Computed values

With DD-r2SCANH with spin-orbit coupling, we obtain for InNaSnTe4 (I-4) an excess of the least direct gap over the band gap by DD-r2SCANH of 0.36 eV.
With DD-r2SCANH with spin-orbit coupling, we obtain for BeO4Rh2 (Fd-3m) an excess of the least direct gap over the band gap by DD-r2SCANH of 0.20 eV.
Calculations on Mg3N2 (P-3m1) with DD-r2SCANH yield an excess of the least direct gap over the band gap by DD-r2SCANH of 0.00 eV.
Calculations on F3H2K (Immm) with DD-r2SCANH yield an excess of the least direct gap over the band gap by DD-r2SCANH of 0.00 eV.
Calculations on lithium cesium molybdate (R3) with DD-r2SCANH with spin-orbit coupling yield an excess of the least direct gap over the band gap by DD-r2SCANH of 0.07 eV.
With DD-r2SCANH with spin-orbit coupling, we obtain for rocksalt strontia (Fm-3m) an excess of the least direct gap over the band gap by DD-r2SCANH of 0.08 eV.
With DD-r2SCANH with spin-orbit coupling, we obtain for NaPSn (P63mc) an excess of the least direct gap over the band gap by DD-r2SCANH of 0.81 eV.